Simulation summary

When the reaction O-SiH3* + H2O2 → O-SiH2(OOH)* + H2 (co-reactant's ligand exchange; following O-H* + SiH3(NiPr2) → O-SiH3* + HNiPr2; the grafted Si is bonded to one O of the surface) on α-cristobalite SiO2(101) with 4.9 Q3 silanols (single Si-OH) per nm² (surface cell area 1.63 nm²) is calculated with HSE06-D3(BJ)//r2SCAN+rVV10 (remark: r2SCAN+rVV10 missed its lab check on barriers; a lower path may exist), the activation energy with respect to the adsorbed reactant is 1.34 eV, the transition state energy with respect to the isolated reactants is 0.65 eV and the reverse barrier from the adsorbed products is 1.65 eV.